Simulation summary

| Compound | Space group | Method | Remark | E_mix (ref. CaTi2O5 and CaPb2O5, both P-1) [meV atom⁻¹] |
|---|---|---|---|---|
| triclinic CaTiPbO5 (calcium titanium lead oxide) | #2 | DFT-HSE06 | doubtful: it includes the strain energy of another functional's geometry | 56.76 |